According to r²SCAN+U, Zn₂V₃O₈ (P1, no. 1) has a vibrational free energy at 50 K of 71 meV per atom, a vibrational free energy at 100 K of 70 meV per atom, a vibrational free energy at 200 K of 62 meV per atom, a vibrational free energy at 298 K of 47 meV per atom, a vibrational free energy at 600 K of -33 meV per atom and a vibrational free energy at 1000 K of -195 meV per atom.

According to r2SCAN, Sr₃IrO₆ (R3̄, no. 148) has a vibrational free energy at 50 K of 56 meV per atom, a vibrational free energy at 100 K of 54 meV per atom, a vibrational free energy at 200 K of 43 meV per atom, a vibrational free energy at 298 K of 23 meV per atom, a vibrational free energy at 600 K of -75 meV per atom and a vibrational free energy at 1000 K of -263 meV per atom.

At the r²SCAN+U level, AgPdCrO₄ (Imma, no. 74) shows a vibrational free energy at 50 K of 67 meV per atom, a vibrational free energy at 100 K of 65 meV per atom, a vibrational free energy at 200 K of 56 meV per atom, a vibrational free energy at 298 K of 40 meV per atom, a vibrational free energy at 600 K of -46 meV per atom and a vibrational free energy at 1000 K of -215 meV per atom.

At the r²SCAN+rVV10 level, Sr₇Bi₃O₂ (I4/mmm, no. 139) shows a vibrational free energy at 50 K of 22 meV per atom, a vibrational free energy at 100 K of 16 meV per atom, a vibrational free energy at 200 K of -12 meV per atom, a vibrational free energy at 298 K of -50 meV per atom, a vibrational free energy at 600 K of -212 meV per atom and a vibrational free energy at 1000 K of -486 meV per atom.

At the r2SCAN level, CaMg(TeO₃)₂ (C2/c, no. 15) shows a vibrational free energy at 50 K of 62 meV per atom, a vibrational free energy at 100 K of 59 meV per atom, a vibrational free energy at 200 K of 46 meV per atom, a vibrational free energy at 298 K of 25 meV per atom, a vibrational free energy at 600 K of -75 meV per atom and a vibrational free energy at 1000 K of -263 meV per atom.

According to r2SCAN, U₂Co₃Ge (P6₃/mmc, no. 194) has a vibrational free energy at 50 K of 30 meV per atom, a vibrational free energy at 100 K of 26 meV per atom, a vibrational free energy at 200 K of 6 meV per atom, a vibrational free energy at 298 K of -24 meV per atom, a vibrational free energy at 600 K of -161 meV per atom and a vibrational free energy at 1000 K of -402 meV per atom.

At the r²SCAN+U level, RbV(SO₄)₂ (R3̄, no. 148) shows a vibrational free energy at 50 K of 90 meV per atom, a vibrational free energy at 100 K of 88 meV per atom, a vibrational free energy at 200 K of 78 meV per atom, a vibrational free energy at 298 K of 62 meV per atom, a vibrational free energy at 600 K of -20 meV per atom and a vibrational free energy at 1000 K of -179 meV per atom.

According to r²SCAN+rVV10, Mg₂MnTe₃ (Cc, no. 9) has a vibrational free energy at 50 K of 26 meV per atom, a vibrational free energy at 100 K of 20 meV per atom, a vibrational free energy at 200 K of -5 meV per atom, a vibrational free energy at 298 K of -40 meV per atom, a vibrational free energy at 600 K of -193 meV per atom and a vibrational free energy at 1000 K of -455 meV per atom.